DFT results

Within r2SCAN+rVV10, a 3-atom Rh cluster on Si(111), with one CH3 on each top Si atom (lowest form found, unreacted with the surface) (remark: this method missed its lab check; may include a change of the surface itself) is found to have a formation energy per metal atom (reference: bulk metal) of 3.30 eV and a per-atom atomization energy of the supported cluster, to free atoms and the bare surface of 2.49 eV.

Ce-doped tetragonal HfO2 (P42/nmc) with 12.5% of the cation sites substituted (epitaxially strained to the (111) plane of the polar phase at 0% biaxial strain, in its own lowest-energy orientation, single Hf28Ce4O64 SQS) was studied in PBEsol (remark: not checked against measurements; the tetragonal cell is distorted, and is tetragonal only on average), where its shortest edge length of the pseudo-cubic unit cell equals 5.112 Å, its intermediate pseudocubic lattice parameter equals 5.126 Å and its maximum pseudocubic lattice parameter equals 5.179 Å.

Within ωB97M-V//ωB97X-D3(BJ), the gas-phase dissociative ionization e⁻ + SiF(NMe2) → Si(NMe2) + F⁺ + 2 e⁻ (remark: not checked against measurements) is found to have a thermodynamic energy threshold E_thr at 0 K of 23.84 eV.

Within r2SCAN+rVV10, GeH4 adsorbed on hydroxylated hexagonal La2O3(0001), with 10.0 OH per nm² (coverage 0.83 per nm², intact) (remark: one of several forms of this termination; the surface is metastable, as it has a lower form) is found to have a shortest adsorbate–surface H–La distance of 2.90 Å and a largest change in Ge-H bond length on adsorption of 0.006 Å.

A Si atom (bonded to 3 Si at 2.35 to 2.37 Å; 0.0 Å from the defect's centre; 0.6 Å into the Si from the interface) at a Si dangling bond (backed by three Si, a centre of the Pb family) (charge -1; 0.6 Å into the Si from the interface) in a stack of SiO2/Si(110) was studied in r2SCAN ΔSCF on HSE06 geometries (remark: atoms' shifts narrowly missed their lab check; one small model of the interface; the frozen core made Si's shifts 12% too large in test molecules), where its EB(Si 2p, with defect) − EB(Si 2p, same atom without defect) equals -1.55 eV.

the gas-phase reaction BiH2Ph → BiH2 + Ph was studied in ωB97M-V//PBE0-D3(BJ) (remark: not checked against measurements), where its DH_298 (bond dissociation enthalpy) equals 240.3 kJ/mol, its ΔG (298 K, 1 bar) equals 194 kJ/mol, its ΔG (500 K, 1 bar) equals 162 kJ/mol and its ΔG (700 K, 1 bar) equals 131 kJ/mol.

Within rev-vdW-DF2, Al(C2H5)2(dmap) adsorbed on Al/Ni-terminated NiAl(110) (dmap: 1-dimethylamino-2-propoxide) (remark: this method missed its lab check on binding energies) is found to have a harmonic Gibbs free energy of adsorption at 10 Pa and 200 °C of -0.21 eV, a harmonic Gibbs free energy of adsorption at 10 Pa and 300 °C of 0.09 eV and a harmonic Gibbs free energy of adsorption at 10 Pa and 400 °C of 0.40 eV.

an adsorbed tantalum cluster of 4 atoms on clean TiC(100) (putative global minimum, unreacted with the surface) was studied in PBEsol (remark: the same calculation in r2SCAN+rVV10 missed its lab check; rests on an intact structure that is metastable against reacting with the surface), where its ΔE for detaching one adatom to infinite separation on the surface equals 1.96 eV.

Within binary-encounter-Bethe (BEB) theory on Hartree-Fock orbitals with an ωB97M-V threshold, gaseous HfPh(OMe)3 (name: trimethoxo(phenyl)hafnium) (remark: not checked against measurements; Hartree-Fock's electronic state may differ from DFT's) is found to have an electron-impact total ionization cross section (TICS) at 70 eV of 29.2 Å², an electron-impact total ionization cross section (TICS) at 100 eV of 28.8 Å², an electron-impact total ionization cross section (TICS) at 200 eV of 23.4 Å², an electron-impact total ionization cross section (TICS) at 500 eV of 14.0 Å² and an electron-impact total ionization cross section (TICS) at 1000 eV of 8.52 Å².

Within optB88-vdW//rev-vdW-DF2, Ti(CH2)Cl3 adsorbed on Al-terminated γ-TiAl(110) (remark: the same calculation in rev-vdW-DF2 missed its lab check) is found to have a ΔEf [Ti(s), CH4(g), HCl(g), H2(g) reference] of -4.92 eV.

the reaction SiClF2* → SiClF* + F* on Si-terminated TaSi2(10-12) was studied in optB88-vdW//rev-vdW-DF2 (remark: the same calculation in rev-vdW-DF2 missed its lab check; the top lies below the separated reactants or products), where its activation barrier relative to the adsorbed reactant equals 0.26 eV.

An O atom (neighbours Ga at 1.86 Å (which has 4 O), Zn at 1.91 Å (4 O), Zn at 2.10 Å (5 O), Ga at 2.29 Å (5 O); 2.37 Å from the defect) at an O vacancy (charge +2; the missing O was bonded to 2 In, 1 Ga and 1 Zn; nearest metals Ga at 2.2 Å, Zn at 2.4 Å, In at 2.4 Å, In at 3.0 Å and Zn at 3.4 Å) in amorphous InGaZnO4 was studied in LAK on r2SCAN geometries (remark: such values missed their lab check; a learned potential made the glass), where its ¹⁷O NMR quadrupolar coupling parameter C_Q equals -3.06 MHz and its η (EFG) equals 0.46.

A full inhibitor layer of hexafluoroacetylacetone (enol) (bound by Hhfac → C5HO2F6* + ½ H2) on bare W(110) (1.48 nm² cell, 2.0 molecules per nm²) was studied in RPBE//r2SCAN+rVV10 (remark: r2SCAN+rVV10 missed its lab check on layers' densities and losses), where its mean ΔEr per molecule equals -1.43 eV and its re-adsorption reaction energy of the least strongly bound molecule equals -1.11 eV.

Within PBE0-D3(BJ), the gas-phase reaction AlMe2(OiPr) → AlMe2(OH) + propene is found to have an absolute wavenumber of the transition state's imaginary normal mode of 1907 cm-1, a C···H separation in the TS structure for the bond undergoing scission of 1.359 Å, an O···C separation in the TS structure for the bond undergoing scission of 1.935 Å and an O···H separation in the TS structure for the nascent bond of 1.280 Å.

rutile TiO2 with 2 Al_Ti and 1 V_O per 16-f.u. cell (fully strained (110) epilayer on SnO2, lowest-energy configuration sampled, SG P1, axes as in ideal rutile, a ≤ b) was studied in LDA (remark: not checked against measurements; the rutile cell can't hold a distortion that may lower it; for one orientation of the dopants; undoped rutile TiO2 comes out much too soft; includes local shifts around the defects), where its average a-axis polar displacement of titanium atoms equals 0.041 Å, its mean polar off-centring of titanium along the b axis equals 0.027 Å and its c component of the average Ti polar displacement equals 0.009 Å.

the gas-phase reaction HfCl3(NHEt) → HfCl3(NH2) + C2H4 was studied in CCSD(T)//PBE0-D3(BJ) (remark: not checked against measurements), where its enthalpy of reaction at 298 K equals 70.8 kJ/mol.

the gas-phase reaction PH2Me → PH + CH4 was studied in ωB97M(2)//PBE0-D3(BJ) (remark: not checked against measurements; the program warned about an electronic state; the products need a change of spin), where its single-step enthalpy barrier at 298 K equals 261.6 kJ/mol.

the aqueous half-reaction [MoO2Cl2(OH)(H2O)]⁻ + e⁻ ⇌ [MoO2Cl2(OH)]²⁻ + H2O was studied in LC-ωPBE-D3(BJ)/SMD//B3LYP-D4 with no outer waters and a literature proton hydration energy (remark: the same calculation in ωB97M-V/SMD missed its lab check; the method's mean absolute error on like measurements is 0.44 V), where its E° vs SHE equals -0.18 V.

Within RPBE//r2SCAN+rVV10, the etch step (*N)2(*NH)SiF + PF5(g) → (*N)2SiF2···*NH(PF4) (PF5 adding across the Si-N back bond (to *NH)) on β-Si3N4(0001) with 6.0 NH2 and 6.0 NH per nm² (1.50 nm² cell) (remark: not checked against measurements; other bonds change too) is found to have a reaction energy from separated reactants to product of 4.46 eV.

Within CCSD(T)//ωB97X-D3(BJ), the gas-phase dissociative ionization e⁻ + MeCp → C5H4 (SMILES [C]1C=CC=C1) + CH3⁺ + 2 e⁻ (parent molecule: methylcyclopentadienyl radical) (remark: not checked against measurements) is found to have a thermodynamic energy threshold E_thr at 0 K of 14.27 eV.

Bis(ethylbenzene)molybdenum adsorbed on amorphous TiO2 with 4.1×10¹⁴ OH/cm² (1.46 nm² supercell, gas pressure 10 Pa) was studied in transition-state theory on r2SCAN+rVV10 (remark: not checked against measurements; an electron probably moves on adsorption; one patch of a glass that a learned potential made; the adsorbed molecule is an ion), where its common logarithm of the fraction of sites occupied by the intact molecule at equilibrium at 250 °C, disregarding reactions equals -0.1.

Within HSE06, famatinite-type Cu3AsSe4 (r2SCAN-relaxed structure) (remark: its Fermi surface is small, so slight doping could change this greatly) is found to have a ballistic-limit conductance per cross-sectional area, current crossing the (001) plane of 0.0210 ×10¹⁵ S/m², a ballistic-limit conductance per cross-sectional area, current crossing the (100) plane of 0.0218 ×10¹⁵ S/m², a ballistic-limit conductance per cross-sectional area, current crossing the (110) plane of 0.0221 ×10¹⁵ S/m², a ballistic-limit conductance per cross-sectional area, current crossing the (101) plane of 0.0219 ×10¹⁵ S/m² and a ballistic-limit conductance per cross-sectional area, current crossing the (111) plane of 0.0219 ×10¹⁵ S/m².

a neutral Br atom interacting with a neutral La atom in vacuum (lowest state found, referenced to the free atoms) was studied in scalar-relativistic LDA (remark: not checked against measurements), where its interaction energy ΔE_int at 0.3 Å equals 11367.4 eV, its interaction energy ΔE_int at 0.35 Å equals 7715.4 eV, its interaction energy ΔE_int at 0.4 Å equals 5274.2 eV, its interaction energy ΔE_int at 0.45 Å equals 3731.2 eV, its interaction energy ΔE_int at 0.5 Å equals 2736.1 eV and its interaction energy ΔE_int at 0.6 Å equals 1578.9 eV.

The reaction O-H* + MoO2Cl2 → O-MoO2Cl* + HCl at a full inhibitor layer of butylphosphonic acid (bound by BuPO3H2 + OH* → PC4H10O3* + H2O; 3.4 per nm²), less one molecule per cell, on amorphous SiO2 with 4.1 OH per nm² (1.45 nm² cell) was studied in ωB97M-V//r2SCAN+rVV10 (remark: not checked against measurements; one patch of a glass that a learned potential made; the separated products may be too high; the slab has a lower form), where its E(separated products) − E(separated reactants) equals -0.35 eV.

Within ωB97M-V//ωB97X-D3(BJ), the exit-channel complex of the gas-phase MoOF4 + SiH(NH2)3 → MoH(O)F3 + SiF(NH2)3 reaction (singlet; second reactant: a molecular model of a hydride on nitride; surface modeled: silicon nitride) (remark: not checked against measurements) is found to have a H − H(separated reactants) at 298 K of -131.2 kJ/mol.

the reaction NH3* + I* → NH2* + HI* on Si-terminated MnP-type RhSi(011) (axes b < a < c) was studied in RPBE//rev-vdW-DF2, where its transition-state energy relative to the separately adsorbed reactants equals 1.22 eV.

Mo_i migration in tungsten silicide [I4/mmm, No. 139] was studied in r2SCAN (remark: not checked against measurements), where its migration barrier within the (001) plane equals 1.51 eV and its upper-bound activation energy for migration in three dimensions equals 2.69 eV.

Within ωB97M-V//ωB97X-D3(BJ), the Br⁻ + ZrBr2 dissociation channel of isolated ZrBr3⁻ (remark: not checked against measurements; a ground state's spin is unsure) is found to have an E_diss at 0 K of 2.80 eV.

solid Ga2(OSiMe3)2Cl4 (molecular crystal, SG P21/c, 2 f.u./primitive cell, hypothetical packing modeled on the Al analog) was studied in rev-vdW-DF2, where its density equals 1.686 g/cc, its lattice constant along the unique axis equals 9.307 Å and its lowest optical phonon frequency at Γ equals 23 cm-1.

Within r2SCAN + T-matrix and Boltzmann transport, B on P's site in zinc-blende AlP [F-43m] (charge -2, no free-carrier scattering, 1e20 defects/cm³) (remark: this method missed its lab check on dopants that give free carriers; the defect's scattering is probably a little low) is found to have a mean phonon-defect scattering rate at 1 THz (force-constant perturbation only) of 0.011 ns⁻¹, a mean phonon-defect scattering rate at 1.5 THz (force-constant perturbation only) of 0.075 ns⁻¹, a mean phonon-defect scattering rate at 2 THz (force-constant perturbation only) of 0.27 ns⁻¹, a mean phonon-defect scattering rate at 3 THz (force-constant perturbation only) of 2.0 ns⁻¹, a mean phonon-defect scattering rate at 4 THz (force-constant perturbation only) of 12 ns⁻¹ and a mean phonon-defect scattering rate at 6 THz (force-constant perturbation only) of 13 ns⁻¹.

the surface step TiCl4* + AlCl2* → AlCl3* + TiCl3* on the aluminum-terminated (110) face of Al3Ti was studied in optB88-vdW//rev-vdW-DF2 (remark: this method puts whole depositions too far uphill), where its surface reaction energy ΔE, each adsorbate in its own cell equals 0.18 eV.

Within r2SCAN+rVV10 on rev-vdW-DF2 geometries, an ordered monolayer of the sulfonic acid C4H10O3S (R-SO3H → RSO3* + H*, R = butyl, H* on a surface anion) on bare monoclinic HfO2(001) (3.79 molecules per nm², 1 per cell) (remark: this kind of calculation missed its lab check; such changes were mostly too negative) is found to have a surface-dipole contribution to the work function change on coating (vacuum-level step, no band bending) of -1.39 eV.